compound & symmetry & case & theory & net spin magnetisation per cell [Bohr magnetons] & largest local magnetic moment (spin contribution) [Bohr magnetons] \\
\hline
TiIn$_{3}$Sc$_{3}$Se$_{8}$ & R$\bar{3}$m & Cd at the In position, 1 out of 6 & DFT (r2SCAN) & 1.031 & 0.435 \\